DFT results

With r²SCAN, we obtain for trigonal Ta₃C₂ [#164] a volume of 12.8 Å^3/atom.
Calculations on orthorhombic GeTa₃Te₆ [#62] with r²SCAN+rVV10 yield a volume of 26.5 Å^3/atom.
With r²SCAN+rVV10, we obtain for Al7BN8 [Cm] a volume of 9.8 Å^3/atom.
Calculations on hexagonal LaPt₃Al₂ [#191] with r²SCAN yield a volume of 18.1 Å^3/atom.